BEEF-vdW, on RPBE's structures gives a (112) slab of Pt2MnTi in I4/mmm (slab: large) a BEEF-vdW nitrogen adsorption energy E_ads of -0.49 eV, a BEEF-vdW oxygen adsorption energy E_ads of -1.24 eV and a BEEF-vdW adsorption energy difference (N minus O) of 0.75 eV.

BEEF-vdW, on RPBE's structures gives a (130) slab of InZr3N in Cmcm a BEEF-vdW nitrogen adsorption energy E_ads of -2.59 eV.